DFT results

At the r²SCAN+rVV10 level, Bi2Mg2Te5 (space group P-3m1, no. 164) shows a largest principal effective mass of holes of 0.55 m0, a density of states effective mass of holes m_dh of 0.48 m0, a separation ΔE between the top valence band and the next lower band at the hole band edge of 0.64 eV and a minimum splitting between the top two valence bands near the VBM of 0.48 eV.

According to r2SCAN, Zn2(SO4)S (space group P21, no. 4) has a largest principal effective mass of holes of 9.01 m0, a separation ΔE between the top valence band and the next lower band at the hole band edge of 0.25 eV, a minimum interband spacing to the next-higher band over near-edge electron states of 0.41 eV and a minimum splitting between the top two valence bands near the VBM of 0.06 eV.

According to r2SCAN, CaGa2SiO6 (space group C2, no. 5) has a largest principal effective mass of holes of 8.68 m0, a separation ΔE between the top valence band and the next lower band at the hole band edge of 0.45 eV, a minimum interband spacing to the next-higher band over near-edge electron states of 2.87 eV, a minimum splitting between the top two valence bands near the VBM of 0.26 eV, a magnitude of the exchange splitting of the conduction band edge of 0.00 eV and an abs(E_v↑ − E_v↓) of 0.00 eV.

At the r²SCAN+rVV10 level, NbSeS3 (space group P-1, no. 2) shows a largest principal effective mass of holes of 8.30 m0, a separation ΔE between the top valence band and the next lower band at the hole band edge of 1.54 eV, a minimum interband spacing to the next-higher band over near-edge electron states of 0.43 eV and a smallest direct gap between the top two valence bands near the band edge of 1.01 eV.

According to r2SCAN, CdGa2I8 (space group P-3, no. 147) has a largest principal effective mass of holes of 18.88 m0, a separation ΔE between the top valence band and the next lower band at the hole band edge of 0.46 eV, a minimum interband spacing to the next-higher band over near-edge electron states of 0.88 eV, a minimum splitting between the top two valence bands near the VBM of 0.20 eV and a r2SCAN-calculated average conduction-band effective mass parallel to the layers of 0.30 m0.

At the r2SCAN level, α-SnS (space group Pnma) shows a largest principal effective mass of holes of 5.71 m0, a separation ΔE between the top valence band and the next lower band at the hole band edge of 0.11 eV, a minimum interband spacing to the next-higher band over near-edge electron states of 0.65 eV, a minimum splitting between the top two valence bands near the VBM of 0.00 eV and a max(m_e*, m_h*) over all directions of 5.71 m0. Experimentally, it has a hole mass of 0.95 m_e (orthorhombic, density-of-states).

At the r²SCAN+rVV10 level, orthorhombic Ca2Si (space group Pnma) shows a largest principal effective mass of holes of 1.82 m0, a separation ΔE between the top valence band and the next lower band at the hole band edge of 0.43 eV, a minimum interband spacing to the next-higher band over near-edge electron states of 0.69 eV, a minimum splitting between the top two valence bands near the VBM of 0.33 eV, a mean effective mass m* of the heavier charge carrier of 0.54 m0 and an electron–hole directional contrast of 36.9.

At the r2SCAN level, RbZn4AsP2 (space group R-3m, no. 166) shows a largest principal effective mass of holes of 5.85 m0, a separation ΔE between the top valence band and the next lower band at the hole band edge of 0.00 eV, a minimum interband spacing to the next-higher band over near-edge electron states of 0.46 eV, a minimum splitting between the top two valence bands near the VBM of 0.00 eV and an electron Fermi surface complexity factor of 8.2.